{"compound": "corundum (Al2O3)", "system": "C(Al)–Zn(Al) complex, charge +2, C1 symmetry, local vibrational mode: the 3rd highest of 3, mostly of atoms other than the defect's C", "method": "RPBE at r2SCAN's lattice", "remark": "its lab check passed, but had no case like this", "harmonic wavenumber [cm-1]": 1033}
{"compound": "one Ru atom on free-standing graphene with a single C vacancy, at 4% biaxial tension", "method": "RPBE on r2SCAN+rVV10 geometries", "remark": "the same calculation in r2SCAN+rVV10 missed its lab check", "binding energy (at its deepest site, against the free atom, positive if bound) [eV]": 8.89, "energy relative to the free atom (at the transition state for passing through) [eV]": -6.39, "energy relative to an adatom on the pristine sheet (at its deepest site) [eV]": -7.46, "energy relative to an adatom on the pristine sheet (at the transition state for passing through) [eV]": -4.96}
{"compound": "reaction Ni(tmeda)* → Ni* + tmeda* on Ni/Si-terminated NiSi(111)", "system": "tmeda: tetramethylethylenediamine", "method": "r2SCAN+rVV10//rev-vdW-DF2", "remark": "this method puts whole depositions too far uphill", "reaction energy (each species adsorbed separately) [eV]": 0.54}
{"compound": "methylated silica glass (SiCOH) with three Si atoms for every two methyl groups (simulation cell Si27C18O45H54)", "system": "one NH3 molecule, guest in the most stable position of one cell, its centre 1.19 Å from the nearest atom of the empty glass, nearest guest–host pair H–H at 2.44 Å", "method": "rev-vdW-DF2 on r2SCAN+rVV10 geometries", "remark": "not checked against measurements; the glass is a bond-switching model", "solution energy (from the free gas, negative if bound) [eV]": -0.33}